Task: estimate the r2SCAN with semicore states result for a Zn atom (bonded to 4 O at 1.93 to 2.06 Å) in amorphous 1:1:2 indium-gallium-zinc oxide (defect-free, quenched sample 7) (remark: such values missed their lab check; a learned potential made the glass).
Answer: quadrupole coupling C_Q of ⁶⁷Zn 16.2 MHz

Task: estimate the LAK on r2SCAN geometries result for a Zn atom (bonded to 4 O; to 5 O without the defect; 2.23 Å from the defect) at an O vacancy holding two H (charge +2; as one H on metal and a hydroxyl; the missing O was bonded to 2 In, 1 Ga and 1 Zn; nearest metals In at 2.2 Å, Zn at 2.2 Å, In at 2.3 Å, Ga at 2.3 Å and In at 3.4 Å) in amorphous 5:1:3 indium-gallium-zinc oxide (remark: such values missed their lab check; a learned potential made the glass).
Answer: quadrupole coupling C_Q of ⁶⁷Zn 42.1 MHz

Task: estimate the LAK on r2SCAN geometries result for a Zn atom (bonded to 3 O and 1 H; to 4 O without the defect; 1.81 Å from the defect) at an O vacancy holding two H (charge 0; as two H on metals; the missing O was bonded to 2 Ga and 1 Zn; nearest metals Ga at 1.8 Å, Zn at 2.0 Å, Ga at 2.8 Å, Zn at 3.2 Å and Zn at 3.3 Å) in amorphous Ga-Zn oxide (Ga:Zn = 1:5) (remark: such values missed their lab check; a learned potential made the glass; includes a lasting rearrangement of the glass).
Answer: quadrupole coupling C_Q of ⁶⁷Zn 22.0 MHz

Task: estimate the LAK on r2SCAN geometries result for a Zn atom (bonded to 5 O; 3.91 Å from the defect) at an O vacancy with one H 4.1 Å away (charge -1; as H on metal; the missing O was bonded to 1 In and 3 Zn; the metals nearest to the vacant site are In at 1.4 Å, Zn at 1.8 Å, Zn at 2.1 Å, Zn at 2.7 Å and Zn at 3.3 Å) in amorphous In-Zn oxide (In:Zn = 1:3) (remark: such values missed their lab check; a learned potential made the glass; it may ionize in a larger cell; metals trap two of the electrons, and in HSE06 such forms are almost never as stable as charge +1).
Answer: quadrupole coupling C_Q of ⁶⁷Zn 20.4 MHz